Calculated properties

Formula	Symmetry	Functional	Enthalpy of formation [eV per atom]
rhombohedral Zr2TaMo3	R-3m	r²SCAN	-0.1
orthorhombic RhPd14Sn	Amm2	r²SCAN	-0.1
rhombohedral Sr12Au6N	R-3	r²SCAN	-0.6
orthorhombic Mg8NiIn2	Immm	r²SCAN	-0.1